Computed values

According to r2SCAN on r2SCAN+rVV10 geometries, Zr replacing Ga at the 180° (21-30) DW in wurtzite-phase GaN (array of kinks spaced 2.5 cells apart on an IDB*, wall moves as the kinks move, defect of charge +1, wall area 87 Å²/defect) (remark: not checked against measurements; uncorrected for its images' field, which can attract the wall) has a binding energy to the wall (positive if they attract) of 0.137 eV and a size of its energy difference between the two domains of 0.000 eV. At the PBEsol level, amorphous CoAl (melt-quenched, begun with parallel moments) (remark: a learned potential made the glass) shows a shortest distance from Al to the nearest Al of 2.44 Å, a shortest distance from Al to the nearest Co of 2.22 Å and a shortest distance from Co to the nearest Co of 2.20 Å. According to r2SCAN with a full core hole, an O atom (neighbours Ga at 1.97 Å (which has 5 O), In at 2.06 Å (5 O), Ga at 2.17 Å (5 O), In at 2.22 Å (6 O)) in InGaZnO4 in the amorphous phase (pristine structure from quench run 8, 1 eV line broadening, absolute energy scale set by the measured peak of ZnO) (remark: such values missed their lab check; a learned potential made the glass) has an onset of the O K-edge absorption (where the cross-section reaches 0.25 Mb) of 532.09 eV, a centroid of the O K-edge absorption (over 528 to 548 eV) of 538.71 eV, a peak energy of the O K-edge absorption (1st of 3 peaks) of 534.3 eV, a peak energy of the O K-edge absorption (2nd of 3 peaks) of 537.3 eV and a peak energy of the O K-edge absorption (3rd of 3 peaks) of 541.7 eV. According to PBEsol + Kubo-Greenwood, atomic site-swapping disorder in Re2Al (I4/mmm) (degree of long-range order η = -0.01, 1 for perfect order, 0 for a random alloy, no lattice vibrations, isotropic average) (remark: not checked against measurements; a cell changed shape, which a film might not allow) has a residual resistivity of 178 μΩ cm. At the LAK + Landauer transport level, the fcc Cu(111) / fluorite PtAl2(110) junction (listed bottom to top, common cell with 14:3 surface unit cells, peak strain 2.4%, successive crystals' close-packed directions rotated 4°) (remark: the same calculation in r2SCAN missed its lab check on sharp joins of pure metals; an idealized interface) shows a specific resistance of 0.441 fΩ m², a mean electron reflection probability (incident from the lower Cu) of 38.9 %, a mean electron reflection probability (incident from the upper PtAl2) of 21.4 % and a Landauer conductance per area of 0.6833 ×10¹⁵ S/m². According to r2SCAN+rVV10, single Sr atom on suspended single-layer 1H-WS2 with one V_S in the top face (at the site where it settles coming from above) (remark: this method missed its lab check) has a height above the sheet's mid-plane of 2.74 Å. At the RPBE level, Ru on the Ti site at the (011) twin boundary in C54 TiSi2 (solute coverage of one atom per 1.13 nm², a < b < c setting) (remark: not checked against measurements) shows a segregation energy from a substitutional site in bulk TiSi2 (negative if bound) (most stable site) of 0.09 eV. According to scalar-relativistic PBE0, a pair of neutral La and Tl atoms in vacuum (pair energy minus the sum of the isolated-atom energies, lowest state found) (remark: not checked against measurements; lacks spin-orbit coupling, which matters here) has an interaction energy (2 Å apart) of 7.214 eV, an interaction energy (2.2 Å apart) of 2.741 eV, an interaction energy (2.4 Å apart) of 0.533 eV, an interaction energy (2.6 Å apart) of -0.708 eV and an interaction energy (2.8 Å apart) of -1.296 eV. At the transition-state theory on rev-vdW-DF2//r2SCAN+rVV10 level, MoO2Cl2 adsorbed on a full inhibitor layer of butanal (bound by butanal → C4H7O* + ½ H2; 5.9 per nm²) on bare Mo(110) (1.54 nm² cell, gas at 10 Pa) (remark: not checked against measurements; it binds more strongly between the inhibitors; the adsorbed precursor is ionized, so this holds only at about one per cell; with estimated vibrations) shows a log10 of the equilibrium fractional coverage by the intact molecule, ignoring reactions (400 °C) of -8.7. At the rev-vdW-DF2 level, Mn2(CO)10(s) (crystalline molecular solid, C2/c symmetry, primitive-cell Z = 2) shows a mean Mn-C bond length of 1.831 Å, a mean Mn-Mn bond length of 2.926 Å, a shortest intermolecular O-C contact of 3.08 Å, a shortest intermolecular O-O contact of 2.98 Å, a shortest intermolecular C-C contact of 3.62 Å and a shortest intermolecular Mn-O contact of 4.03 Å. At the HSE06 level, TaNiB2 (Pnma) (r2SCAN structure, axes b < a < c) shows a ballistic conductance per area (across the (001) plane) of 0.206 ×10¹⁵ S/m², a ballistic conductance per area (across the (100) plane) of 0.450 ×10¹⁵ S/m², a ballistic conductance per area (across the (010) plane) of 0.380 ×10¹⁵ S/m², a ballistic conductance per area (across the (110) plane) of 0.368 ×10¹⁵ S/m², a ballistic conductance per area (across the (101) plane) of 0.387 ×10¹⁵ S/m² and a ballistic conductance per area (across the (011) plane) of 0.363 ×10¹⁵ S/m². According to r2SCAN on r2SCAN+rVV10 geometries, the Si(110) slab with every first-layer Si singly terminated by H has an electronic dielectric constant (in the middle of a thin slab, along its normal) of 10.5.